DFT results

With DFT-r2SCAN, we obtain for Sr6TeS4Se (C2/m) (at 2 GPa) (remark: doubtful) an average electron effective mass of 0.40 m_e.
Calculations on C2H8MnN2O4Te2 (P21/c, No. 14) (P = 8 GPa) with rVV10 yield an average electron effective mass of 0.63 m_e.
With DFT-r2SCAN, we obtain for Cu4Zn2SiGeS8 (C2) (+3% uniaxial strain along [010]) an average electron effective mass of 0.25 m_e.
With vdW-DF2, we obtain for NbKO3 (P4mm, No. 99) (+5.4% [110]/[001] shear strain) (remark: doubtful: the cells may differ in a second way, such as a distortion that only some of them made, so their differences needn't come from the stated change) an average electron effective mass of 0.61 m_e.
Calculations on MnMg2Se3 (Imm2, No. 44) with DFT (LDA) yield an average electron effective mass of 1.81 m_e.
With SCAN+rVV10, we obtain for Hf3Si2GeN8 (Cm) (at 10 GPa) an average electron effective mass of 0.26 m_e.
Calculations on Ag2SiO3 (P212121, No. 19) (uniaxial [010] strain of -0.8%) with DFT-r2SCAN yield an average electron effective mass of 0.51 m_e.
With DFT-r2SCAN, we obtain for Cd4PbS5 (R3m, No. 160) an average electron effective mass of 0.26 m_e.
Calculations on LaCaPTe (R3m, No. 160) with DFT-PBEsol yield an average electron effective mass of 0.36 m_e.
With DFT-PBEsol, we obtain for BaTiS4 (C2/c) (-1% biaxial strain in the (100) plane) (remark: doubtful) an average electron effective mass of 2.26 m_e.
With mTASK, we obtain for TaNa2CsSe3O (Cm, No. 8) (P = 1 GPa) (remark: doubtful) an average electron effective mass of 2.62 m_e.
With rVV10, we obtain for C8H8OS2 (P-1) (remark: doubtful: the cell isn't fully relaxed) an average electron effective mass of 4.03 m_e.
With DFT-HSE06, we obtain for GaCuSr2O3S (P4/nmm, No. 129) (+5.4% [001]/[110] shear strain) an average electron effective mass of 0.30 m_e.
Calculations on C2H9N4S4P (Cc, No. 9) with HSE06+D3(BJ) yield an average electron effective mass of 2.61 m_e.
With r2SCAN+D3(BJ)-ATM, we obtain for Ge2H6O2Te (Cmcm, No. 63) an average electron effective mass of 0.47 m_e.
Calculations on SiBr4 (C2/c) with r2SCAN+rVV10 yield an average electron effective mass of 0.71 m_e.
Calculations on Mg2Cd3Te5 (R3m, No. 160) ((0001) in-plane biaxial strain of +2.4%) with DFT-r2SCAN yield an average electron effective mass of 0.13 m_e.
Calculations on C14H22CuN4 (P-1) with r2SCAN+D3(BJ) (remark: doubtful) yield an average electron effective mass of 5.10 m_e.
With r2SCAN+D3(BJ), we obtain for C15H10O2 (P-1, No. 2) (P = 1.5 GPa) (remark: doubtful) an average electron effective mass of 2.77 m_e.
With DFT-r2SCAN, we obtain for Mg2Cd5Se2Te5 (R3m, No. 160) an average electron effective mass of 0.15 m_e.
With r2SCAN+D3(BJ), we obtain for SiCl3At (Pmn21) an average electron effective mass of 0.86 m_e.
With DFT-r2SCAN, we obtain for Ba3HfMn2O9 (P-3m1) (+4.5% shear strain between [0001] and [11-20]) (remark: doubtful) an average electron effective mass of 0.61 m_e.
Calculations on BeP2 (P21/c) (at 2.5 GPa) with DFT-PBEsol (remark: doubtful) yield an average electron effective mass of 0.44 m_e.
Calculations on Bi2SrO6 (P-31m, No. 162) (P = 2.5 GPa) with DFT-HSE06 yield an average electron effective mass of 0.40 m_e.
Calculations on SnBeLi2Se4 (I-4, No. 82) (P = 1.5 GPa) with DFT-HSE06 (remark: doubtful) yield an average electron effective mass of 0.34 m_e.
Calculations on GeH3Cl (Cmc21, No. 36) with rVV10 yield an average electron effective mass of 0.50 m_e.
Calculations on NbBiPb2O6 (C2/m, No. 12) with DFT-r2SCAN yield an average electron effective mass of 0.47 m_e.
Calculations on MgCaGe2P4 (I-4, No. 82) (at the lattice parameters of CaMgSi2P4) with EV93 yield an average electron effective mass of 0.31 m_e.
Calculations on C7H7ClO4 (P-1, No. 2) (P = 1 GPa) with r2SCAN+D3(BJ) (remark: doubtful) yield an average electron effective mass of 6.12 m_e.
Calculations on RbAgCdS2 (P2/c) with OFR2 yield an average electron effective mass of 0.36 m_e.
With vdW-DF-C09, we obtain for AlAuO2 (Pna21, No. 33) (at the lattice parameters of AgAlO2) an average electron effective mass of 0.72 m_e.
With LAK, we obtain for ZrTlAg3S4 (P-43m, No. 215) ((001) in-plane biaxial strain of +0.5%) (remark: doubtful) an average electron effective mass of 0.70 m_e.